formula & space group & method & remark & result \\
\hline
Pd$_{2}$AuZn$_{6}$ & P$\bar{6}$2m & WC & - & electronic DOS in a window of about ±0.2 eV centered on the Fermi energy 0.305 states/eV per atom \\
K$_{5}$AuAs$_{2}$ & R$\bar{3}$m & GGA-PBEsol & doubtful & m$_{h}$* (harmonic average over directions) 2.258 m₀ \\